First-principles data

Calculations on a vacant O site (Va_{O}) in A-type lanthanum sesquioxide (charge -2, spin 1, on the O site with 4 La at a mean 2.39 Å, about C3v symmetry, nucleus: La with 7 O at 2.36 to 2.78 Å, 5.43 Å from the atom with the most spin, mean of 3 alike) with DD-PBE0 on HSE06 geometries (remark: hardly checked against measurements for such a metal; the orbital term is left out, and may be large; the isotropic part lacks core polarization) yield an isotropic ¹³⁹La hyperfine coupling a of -7.75 MHz and an axial ¹³⁹La hyperfine coupling b (A∥ = a + 2b) of 1.18 MHz.